First-principles data

crystal; space group; case; functional; result
orthorhombic CaGe₂O₅; -; C_O defect (site 3 of 4), 1 of 20 replaced; HSE; substitution energy E_sub 7.16 eV
Fe₂CsSe₃; Cmcm; -; HSE; calculated band-gap energy 0.00 eV